DFT results

B3PW91 gives Ca2Si3O8 in No. 12 (biaxial ε_∥ = +1%, (001) plane) a theoretical VBM–CBM gap of 6.5 eV. evGW0@PBEsol gives BaCdAsF in P4/nmm a theoretical VBM–CBM gap of 1.7 eV.